{"formula": "InP (F-43m) at a substitutional Si doping level of 7.3×10²⁰ cm⁻³ (P-site dopant fraction x = 3.7%)", "case": "without spin-orbit coupling, r2SCAN+rVV10 cell size and shape kept as before doping, periodically spaced neutral dopants", "xc": "TASK on r²SCAN geometries", "remark": "the same calculation in HSE06 missed its lab check", "computed Δ(EC − EV) on doping for the host-like band edges [eV]": -0.132}
{"formula": "F-43m phase of InAs with S-for-As substitution at 6.25% of the As positions (doping level 1.1×10²¹ cm⁻³)", "case": "without spin-orbit coupling, r2SCAN+rVV10 cell size and shape kept as before doping, periodically spaced neutral dopants", "xc": "LAK on r²SCAN geometries", "remark": "the same calculation in HSE06 missed its lab check", "computed Δ(EC − EV) on doping for the host-like band edges [eV]": -0.067}
{"formula": "InAs (F-43m) with P on 6.25% of the As sites (1.1×10²¹ cm⁻³)", "case": "periodic array of neutral dopants, at the undoped r2SCAN+rVV10 lattice, no spin-orbit coupling", "xc": "LAK on r²SCAN geometries", "remark": "the same calculation in HSE06 missed its lab check", "computed Δ(EC − EV) on doping for the host-like band edges [eV]": 0.020}
{"formula": "hexagonal ZnO (P63mc) with S substituting for 6.25% of the O atoms (2.6×10²¹ cm⁻³)", "case": "regularly spaced neutral dopants, constrained to the pristine r2SCAN cell, no SO coupling", "xc": "TASK on r²SCAN geometries", "remark": "the same calculation in HSE06 missed its lab check", "computed Δ(EC − EV) on doping for the host-like band edges [eV]": -0.128}
{"formula": "R3m-phase InGaZnO4 doped on the Ga site at Zr/(Zr + Ga) = 25 at.% (3.1×10²¹ Zr atoms/cm³)", "case": "Ga/Zn layer-ordered crystal, periodic neutral dopants, pristine r2SCAN cell, no SOC", "xc": "LAK on r²SCAN geometries", "remark": "the same calculation in HSE06 missed its lab check", "computed Δ(EC − EV) on doping for the host-like band edges [eV]": 0.247}
{"formula": "SnO2 (P42/mnm) with a substitutional tantalum concentration of 1.1×10²¹ cm⁻³ (4.17% of the tin positions)", "case": "regularly spaced neutral dopants, constrained to the pristine r2SCAN cell, no SO coupling", "xc": "LAK on r²SCAN geometries", "remark": "the same calculation in HSE06 missed its lab check", "computed Δ(EC − EV) on doping for the host-like band edges [eV]": 0.112}
{"formula": "Si:Sb (Fd-3m, [Sb] = 7.7×10²⁰ cm⁻³, 1.56% of Si sites)", "case": "regularly spaced neutral dopants, constrained to the pristine r2SCAN cell, no SO coupling", "xc": "LAK on r²SCAN geometries", "remark": "the same calculation in HSE06 missed its lab check", "computed Δ(EC − EV) on doping for the host-like band edges [eV]": -0.022}
{"formula": "SnO2 (P42/mnm) with a substitutional tungsten concentration of 1.1×10²¹ cm⁻³ (4.17% of the tin positions)", "case": "regularly spaced neutral dopants, constrained to the pristine r2SCAN cell, no SO coupling", "xc": "r2SCAN", "remark": "the same calculation in HSE06 missed its lab check; dopant states pin the Fermi level, so the carrier count is an estimate", "computed Δ(EC − EV) on doping for the host-like band edges [eV]": 0.138}
{"formula": "GaAs (F-43m) at a substitutional Sn doping level of 8.1×10²⁰ cm⁻³ (Ga-site dopant fraction x = 3.7%)", "case": "regularly spaced neutral dopants, constrained to the pristine r2SCAN cell, no SO coupling", "xc": "LAK on r²SCAN geometries", "remark": "the same calculation in HSE06 missed its lab check", "computed Δ(EC − EV) on doping for the host-like band edges [eV]": -0.057}
{"formula": "2H-WS2 (P63/mmc) substitutionally doped with nitrogen to 5.7×10²⁰ cm⁻³ (1.56% of the sulfur sites)", "case": "bulk layered material, ordered neutral dopants, lattice constants fixed at pristine r2SCAN+rVV10 values, SOC neglected", "xc": "TASK on r²SCAN+rVV10 geometries", "remark": "the same calculation in HSE06 missed its lab check", "computed Δ(EC − EV) on doping for the host-like band edges [eV]": -0.101}
{"formula": "N-substituted Si3Ge (P-4m2, 4.17% of the Si sublattice, dopant concentration 1.5×10²¹ cm⁻³)", "case": "ordered alloy, periodic array of neutral dopants, site beside 4 Si, at the undoped r2SCAN lattice, site symmetry m, no spin-orbit coupling", "xc": "LAK on r²SCAN geometries", "remark": "not checked against measurements; another form is close in energy, and other methods may prefer it; other states lie between the host-like edges", "computed Δ(EC − EV) on doping for the host-like band edges [eV]": 0.061}
{"formula": "hexagonal GaN (P63mc) in which Sn substitutes for 1.39% of the Ga (dopant concentration 6.1×10²⁰ cm⁻³)", "case": "regularly spaced neutral dopants, constrained to the pristine r2SCAN cell, no SO coupling", "xc": "LAK on r²SCAN geometries", "remark": "the same calculation in HSE06 missed its lab check", "computed Δ(EC − EV) on doping for the host-like band edges [eV]": -0.074}
{"formula": "ZnO (P63mc) with Sb on 2.78% of the Zn sites (1.2×10²¹ cm⁻³)", "case": "periodic array of neutral dopants, at the undoped r2SCAN lattice, site symmetry 3m, no spin-orbit coupling", "xc": "HSE06 on r²SCAN geometries", "remark": "this method missed its lab check; another form is close in energy, and other methods may prefer it", "computed Δ(EC − EV) on doping for the host-like band edges [eV]": 0.259}
{"formula": "Si3Ge in the P-4m2 structure with 2.08% substitution of Si by Al (7.5×10²⁰ cm⁻³)", "case": "ordered alloy, periodic array of neutral dopants, site beside 2 Si and 2 Ge, at the undoped r2SCAN lattice, site symmetry mm2, no spin-orbit coupling", "xc": "TASK on r²SCAN geometries", "remark": "the same calculation in HSE06 missed its lab check; another form is close in energy, and other methods may prefer it", "computed Δ(EC − EV) on doping for the host-like band edges [eV]": -0.050}
{"formula": "Si (Fd-3m) with Sn on 1.56% of the Si sites (7.7×10²⁰ cm⁻³)", "case": "periodic array of neutral dopants, at the undoped r2SCAN lattice, no spin-orbit coupling", "xc": "HSE06 on r²SCAN geometries", "remark": "this method missed its lab check", "computed Δ(EC − EV) on doping for the host-like band edges [eV]": -0.041}
{"formula": "c-Si (Fd-3m) containing 1.5×10²¹ Te atoms per cm³ on lattice sites (3.12 at.%)", "case": "regularly spaced neutral dopants, constrained to the pristine r2SCAN cell, no SO coupling", "xc": "TASK on r²SCAN geometries", "remark": "the same calculation in HSE06 missed its lab check", "computed Δ(EC − EV) on doping for the host-like band edges [eV]": -0.208}
{"formula": "2H polytype of MoS2 (P63/mmc) with vanadium replacing 12.5% of the molybdenum (2.3×10²¹ dopant atoms per cm³)", "case": "bulk layered material, ordered neutral dopants, lattice constants fixed at pristine r2SCAN+rVV10 values, SOC neglected", "xc": "LAK on r²SCAN+rVV10 geometries", "remark": "the same calculation in HSE06 missed its lab check", "computed Δ(EC − EV) on doping for the host-like band edges [eV]": -0.158}
{"formula": "R3m-phase InGaZnO4 doped on the Zn site at Zr/(Zr + Zn) = 11.1 at.% (1.4×10²¹ Zr atoms/cm³)", "case": "Ga/Zn layer-ordered crystal, periodic neutral dopants, pristine r2SCAN cell, no SOC", "xc": "HSE06 on r²SCAN geometries", "remark": "this method missed its lab check", "computed Δ(EC − EV) on doping for the host-like band edges [eV]": -0.098}
{"formula": "Ga-doped 4H-SiC (P6₃mc, 1.3×10²¹ cm⁻³, 2.78% of Si sites substituted)", "case": "neutral dopant in a periodic supercell, hexagonal site with 4 C neighbors, undoped r2SCAN lattice parameters, 3m site symmetry, without SOC", "xc": "r2SCAN", "remark": "the same calculation in HSE06 missed its lab check; another form is close in energy, and other methods may prefer it", "computed Δ(EC − EV) on doping for the host-like band edges [eV]": -0.061}
{"formula": "InP (F-43m) at a substitutional C doping level of 6.1×10²⁰ cm⁻³ (P-site dopant fraction x = 3.12%)", "case": "without spin-orbit coupling, r2SCAN+rVV10 cell size and shape kept as before doping, periodically spaced neutral dopants", "xc": "HSE06 on r²SCAN geometries", "remark": "this method missed its lab check", "computed Δ(EC − EV) on doping for the host-like band edges [eV]": -0.124}
{"formula": "2H-WS2 (P63/mmc) with P on 1.56% of the S sites (5.7×10²⁰ cm⁻³)", "case": "bulk layered crystal, periodic array of neutral dopants, at the undoped r2SCAN+rVV10 lattice, no spin-orbit coupling", "xc": "TASK on r²SCAN+rVV10 geometries", "remark": "the same calculation in HSE06 missed its lab check", "computed Δ(EC − EV) on doping for the host-like band edges [eV]": -0.064}
{"formula": "hexagonal ZnO (P63mc) in which Si substitutes for 2.08% of the Zn (dopant concentration 8.8×10²⁰ cm⁻³)", "case": "regularly spaced neutral dopants, constrained to the pristine r2SCAN cell, no SO coupling", "xc": "HSE06 on r²SCAN geometries", "remark": "this method missed its lab check", "computed Δ(EC − EV) on doping for the host-like band edges [eV]": -0.219}
{"formula": "Ti-substituted R3m InGaZnO4 (Ga-site fraction 4%, dopant density 4.9×10²⁰ cm⁻³)", "case": "Ga/Zn layer-ordered crystal, periodic neutral dopants, pristine r2SCAN cell, no SOC", "xc": "r2SCAN", "remark": "the same calculation in HSE06 missed its lab check", "computed Δ(EC − EV) on doping for the host-like band edges [eV]": 0.043}
{"formula": "Si3Ge in the P-4m2 structure with 3.12% substitution of Ge by Al (3.8×10²⁰ cm⁻³)", "case": "chemically ordered alloy, periodic neutral impurities, r2SCAN lattice of the undoped host, spin-orbit coupling neglected", "xc": "LAK on r²SCAN geometries", "remark": "the same calculation in HSE06 missed its lab check", "computed Δ(EC − EV) on doping for the host-like band edges [eV]": -0.037}
{"formula": "Ge (Fd-3m) with C on 3.12% of the Ge sites (1.4×10²¹ cm⁻³)", "case": "periodic array of neutral dopants, at the undoped r2SCAN lattice, no spin-orbit coupling, conduction band edge taken at L", "xc": "HSE06 on r²SCAN geometries", "remark": "this method missed its lab check; other states lie between the host-like edges; the band edge that is followed isn't the host's outermost in this method", "computed Δ(EC − EV) on doping for the host-like band edges [eV]": -0.119}
{"formula": "Si3Ge in the P-4m2 structure with 1.56% substitution of Ge by P (dopant density 1.9×10²⁰ cm⁻³)", "case": "chemically ordered alloy, periodic neutral impurities, r2SCAN lattice of the undoped host, spin-orbit coupling neglected", "xc": "LAK on r²SCAN geometries", "remark": "the same calculation in HSE06 missed its lab check", "computed Δ(EC − EV) on doping for the host-like band edges [eV]": -0.024}
{"formula": "InP (F-43m) at a substitutional Be doping level of 6.1×10²⁰ cm⁻³ (In-site dopant fraction x = 3.12%)", "case": "without spin-orbit coupling, r2SCAN+rVV10 cell size and shape kept as before doping, periodically spaced neutral dopants", "xc": "HSE06 on r²SCAN geometries", "remark": "this method missed its lab check", "computed Δ(EC − EV) on doping for the host-like band edges [eV]": -0.011}
{"formula": "Si:Sn (Fd-3m, [Sn] = 2.3×10²⁰ cm⁻³, 0.463% of Si sites)", "case": "regularly spaced neutral dopants, constrained to the pristine r2SCAN cell, no SO coupling", "xc": "LAK on r²SCAN geometries", "remark": "the same calculation in HSE06 missed its lab check", "computed Δ(EC − EV) on doping for the host-like band edges [eV]": -0.012}
{"formula": "SnO2 (P42/mnm) with Cl on 3.12% of the O sites (1.7×10²¹ cm⁻³)", "case": "periodic array of neutral dopants, at the undoped r2SCAN lattice, site symmetry mm2, no spin-orbit coupling", "xc": "LAK on r²SCAN geometries", "remark": "the same calculation in HSE06 missed its lab check; another form is close in energy, and other methods may prefer it", "computed Δ(EC − EV) on doping for the host-like band edges [eV]": 0.009}
{"formula": "3C-SiC (F-43m) with As on 6.25% of the Si sites (3.0×10²¹ cm⁻³)", "case": "periodic array of neutral dopants, at the undoped r2SCAN lattice, no spin-orbit coupling", "xc": "LAK on r²SCAN geometries", "remark": "the same calculation in HSE06 missed its lab check", "computed Δ(EC − EV) on doping for the host-like band edges [eV]": -0.063}
{"formula": "SiGe (F-43m) at a substitutional Ga doping level of 7.3×10²⁰ cm⁻³ (Ge-site dopant fraction x = 3.12%)", "case": "chemically ordered alloy, periodic neutral impurities, r2SCAN lattice of the undoped host, spin-orbit coupling neglected", "xc": "LAK on r²SCAN geometries", "remark": "the same calculation in HSE06 missed its lab check", "computed Δ(EC − EV) on doping for the host-like band edges [eV]": -0.052}
{"formula": "InGaZnO4 (R3m) with Si on 6.25% of the Zn sites (7.7×10²⁰ cm⁻³)", "case": "crystal with Ga and Zn in separate layers, periodic array of neutral dopants, at the undoped r2SCAN lattice, site symmetry m, no spin-orbit coupling", "xc": "r2SCAN", "remark": "the same calculation in HSE06 missed its lab check", "computed Δ(EC − EV) on doping for the host-like band edges [eV]": -0.012}